Mg2Ga2O5 in P63/mmc
functional: MACE-MPA-0 (machine-learned potential)
elastic constant C44: 50.17 GPa
Poisson's ratio (Hill average): 0.368
longitudinal speed of sound in a polycrystal: 6.876 km/s
transverse speed of sound in a polycrystal: 3.141 km/s
elastic Debye temperature: 469.8 K

La2ErAg in I4/mmm
functional: MACE-MPA-0 (machine-learned potential)
elastic constant C44: 26.85 GPa
Poisson's ratio (Hill average): 0.271
longitudinal speed of sound in a polycrystal: 3.035 km/s
transverse speed of sound in a polycrystal: 1.700 km/s
elastic Debye temperature: 180.5 K

Ba4Mg3Al in P4/mmm
functional: PET-OMAD-S (machine-learned potential)
elastic constant C44: 17.33 GPa
Poisson's ratio (Hill average): 0.274
longitudinal speed of sound in a polycrystal: 2.961 km/s
transverse speed of sound in a polycrystal: 1.652 km/s
elastic Debye temperature: 163.3 K

ordered NaNbSe1.5S0.5 in P3m1
functional: MACE-MPA-0 (machine-learned potential)
elastic constant C44: 35.42 GPa
Poisson's ratio (Hill average): 0.253
longitudinal speed of sound in a polycrystal: 5.062 km/s
transverse speed of sound in a polycrystal: 2.910 km/s
elastic Debye temperature: 353.2 K

Ba2TaGeO6 in P4/mmm, in the unit cell of Ba2TaSnO6
functional: MACE-MPA-0 (machine-learned potential)
elastic constant C44: 65.01 GPa
Poisson's ratio (Hill average): 0.253
longitudinal speed of sound in a polycrystal: 5.083 km/s
transverse speed of sound in a polycrystal: 2.921 km/s
elastic Debye temperature: 391.3 K

CdBe7S5Se3 in P3m1
functional: SevenNet-0 (machine-learned potential)
elastic constant C44: 28.44 GPa
Poisson's ratio (Hill average): 0.293
longitudinal speed of sound in a polycrystal: 5.750 km/s
transverse speed of sound in a polycrystal: 3.109 km/s
elastic Debye temperature: 403.8 K

Ta2VMo5 in I4/mmm
functional: PET-MAD-S 1.6 (machine-learned potential)
elastic constant C44: 68.29 GPa
Poisson's ratio (Hill average): 0.298
longitudinal speed of sound in a polycrystal: 4.958 km/s
transverse speed of sound in a polycrystal: 2.659 km/s
elastic Debye temperature: 351.3 K

Ti2GaN in R-3m
functional: MACE-MPA-0 (machine-learned potential)
elastic constant C44: 68.20 GPa
Poisson's ratio (Hill average): 0.267
longitudinal speed of sound in a polycrystal: 6.675 km/s
transverse speed of sound in a polycrystal: 3.767 km/s
elastic Debye temperature: 528.8 K